First-principles data

* amorphous In-Ga-Zn oxide (In:Ga:Zn = 1:2:1), Zn atom (bonded to 4 O; 3.10 Å from the defect) at an O vacancy holding two H (charge +2; as one H on metal and a hydroxyl; the missing O was bonded to 2 In, 1 Ga and 1 Zn; nearest metals Zn at 2.0 Å, In at 2.2 Å, In at 2.3 Å, Ga at 2.5 Å and In at 3.4 Å): LAK on r2SCAN geometries (remark: such values missed their lab check; a learned potential made the glass) quadrupole coupling C_Q of ⁶⁷Zn 33.2 MHz
* gaseous PMe2(tBu), name: (tert-butyl)dimethylphosphine: B2GP-PLYP-D3(BJ)//ωB97X-D3(BJ) vertical ionization energy 8.13 eV
* ZrO2 (polar orthorhombic Pca2₁) doped with Ho on 6.25% of the cation sublattice and charge-balanced by vacancies on 1.56% of O sites, no applied stress, one SQS realization with cell contents Zr30Ho2O63: LDA (remark: not checked against measurements; 4f levels left out) calculated band gap (counting any defect levels) 3.3 eV
* baddeleyite (ZrO2), Ta_Zr-Ca_Zr pair, charge 0, spin 1/2, about C1 symmetry, nucleus: O with 3 Zr at 2.04 to 2.18 Å, 2.8 Å from the atom with the most spin: r2SCAN on HSE06 geometries (remark: this charge is never the stable one; in a test radical the isotropic part was over 25% off the all-electron value) isotropic ¹⁷O hyperfine coupling a -9.69 MHz, axial ¹⁷O hyperfine coupling b (A∥ = a + 2b) -9.53 MHz
* acid hydrolysis of the Si-O bond in SiH3-OH by aqueous H3O⁺, explicit solvation by 3 further H2O, 1 mol dm⁻³ etchant, by an associative mechanism: ωB97M-V/SMD//B3LYP-D4 (remark: this method missed its lab check; probably too high, as the hydronium must stay beside the bond) Gibbs energy barrier at 25 °C (largest rise from the reactants or any minimum reached first) 46.5 kJ/mol, log10 of the Eyring rate per bond in s⁻¹ (25 °C, 1 mol/L of etchant) 4.7, log10 of the second-order Eyring rate constant per bond in L mol⁻¹ s⁻¹ (25 °C, dilute limit) 4.7
* Re interstitial inside the layer of free-standing monolayer 2H-MoS2: rev-vdW-DF2 (remark: the same atoms are lower as another defect; not checked against measurements) binding energy of the free neutral atom to the sheet (positive if bound) 2.83 eV
* iPr-amd adsorbed on Al-terminated NiAl(100), iPr-amd: N,N'-diisopropylacetamidinate: optB88-vdW//rev-vdW-DF2 (remark: the same calculation in rev-vdW-DF2 missed its lab check) formation energy (against CH4(g), NH3(g) and H2(g)) 3.72 eV
* gas-phase dissociative ionization e⁻ + S(NHMe)(NEtMe) → S(NHMe) + NEtMe⁺ (rearranged) + 2 e⁻: PBE0-D3(BJ)//ωB97X-D3(BJ) (remark: not checked against measurements) thermochemical threshold energy at 0 K 7.28 eV
* the aqueous equilibrium [Ca(C6H4O2)(H2O)6] ⇌ [Ca(C6H4O2)(OH)(H2O)5]⁻ + H⁺, ligand, in any protonation state: catecholate: PBE0-D3(BJ)/SMD//B3LYP-D4 with no outer waters and a literature proton hydration energy (remark: the same calculation in ωB97M-V/SMD missed its lab check; the method's mean absolute error on like measurements is 4.1 log units) pKa at 25 °C 18.2
* gallium nitride GaN, Mn_Ga-Ca_Ga pair, charge 0, spin 3/2, about Cs symmetry, nucleus: Ga with 4 N at 1.94 to 2.03 Å, 3.15 Å from the atom with the most spin: DD-PBE0 on HSE06 geometries quadrupole coupling eQVzz/h of ⁶⁹Ga 19.8 MHz, net spin on the atom (in its Voronoi cell) 0.005 electrons
* amorphous indium-zinc oxide (1:3 In:Zn), Zn atom (bonded to 4 O; 2.40 Å from the defect) at interstitial H (charge +1; as a hydroxyl; nearest metals Zn at 2.4 Å, Zn at 2.4 Å, Zn at 2.5 Å, Zn at 2.5 Å and In at 3.0 Å): r2SCAN (remark: such values missed their lab check; a learned potential made the glass; includes a lasting rearrangement of the glass; the sign means little, as η is near 1) quadrupole coupling C_Q of ⁶⁷Zn -21.6 MHz, field-gradient asymmetry η 1
* beta-Ga2O3, Cd_Ga center, 0 charge state, spin-1/2, at the Ga site with 6 O neighbors at an average distance of 2.00 Å, near-C1 symmetry: DD-PBE0 on HSE06 geometries net spin on all the Cd atoms 0.10 electrons, net spin on all the Ga atoms -0.02 electrons, net spin on all the O atoms 0.92 electrons
* Pt(111)/wz-Al0.67Sc0.33N(0001)/Pt(111) heterostructure under short-circuit conditions, 8 cation planes thick, ordered alloy with zigzag chains of the rarer cation, fcc Pt strained to fit the film, abrupt single-domain model, polarized from bottom to top, with one N vacancy in the layer of cation plane 7 from the bottom, one per 55 Å², neutral cell: spin-polarized r2SCAN+rVV10 on geometries relaxed without spin (remark: not checked against measurements) vacancy formation energy (relative to N2 at 0 K, uncorrected) 3.79 eV
* ceria (CeO2), Li_Ce center: r2SCAN with HSE06 band edges (remark: a further charge may be stable) highest stable charge 1 e, lowest stable charge -3 e
* amorphous InGaZnO_x (In/Ga/Zn molar ratio 3/2/1), In atom (bonded to 6 O; 3.53 Å from the defect) at an O vacancy holding two H (charge 0; as two H on metals; the missing O was bonded to 1 In and 2 Ga; nearest metals Ga at 2.1 Å, In at 2.1 Å, Ga at 2.4 Å, Ga at 3.2 Å and In at 3.7 Å): HSE06 on r2SCAN geometries (remark: such values missed their lab check, which had only other elements; a learned potential made the glass; the sign means little, as η is near 1) quadrupole coupling C_Q of ¹¹⁵In -128 MHz
* the reaction MoI4* → MoI3* + I* on Si-terminated Mo3Si(110) precovered with 3.7 N(CH3)2 per nm², 1.35 nm² cell: r2SCAN+rVV10//rev-vdW-DF2 (remark: the same calculation in rev-vdW-DF2 missed its lab check on clean surfaces' barriers; the layer rearranges into a higher form than its reference, and a lower one may exist; the barrier may be too high, as the path starts above the reactants' lowest state; the search may have missed a lower arrangement of the layer) activation barrier from the adsorbed reactant 1.23 eV